[SCAN+rVV10] Ag2HgGeTeSSe2 [P1] (remark: doubtful: it includes the strain energy of another functional's geometry): E_mix (ref. Ag2HgGeS2Se2 and Ag2HgGeTe2Se2, both C2) = 6.540 meV per atom
[vdW-DF-C09] hafnium zirconium nitride (HfZr5N6) [P-6m2], Pb_Zr (site 1 of 3), 1-in-20 replacement: near-Fermi-level density of states (DOS, window half-width ≈ 0.4 eV) = 0.273 states/eV per atom
[DFT (LDA)] ordered WGe0.5Si1.5 [Immm] (remark: doubtful: it includes the strain energy of another functional's geometry): ΔH_f = -0.3 eV atom⁻¹
[TM] double perovskite Ca2FeOsO6, Nb_Os, 1-in-4 replacement (remark: doubtful): theoretical E_LUMO − E_HOMO = 0.104 eV
[DFT (LDA)] CuInCl4 [I-4], Al substituting for In, 20% Al: theoretical max. energy gap near E_F = 1.626 eV, theoretical E_LUMO − E_HOMO = 1.273 eV
[hybrid DFT (HSE06)] zinc aluminate spinel, P_O, 1-in-16 replacement: substitution energy = 8.9 eV
[TM] ordered Al3.5In0.5BN2As3 [Pm] (remark: doubtful: it includes the strain energy of another functional's geometry): E_mix (ref. In4BN2As3 and Al4BN2As3, both R3m) = -29.80 meV per atom
[PET-OMat-S (machine-learned potential)] TiMo2Si5Ge [C2]: bulk modulus B = 178 GPa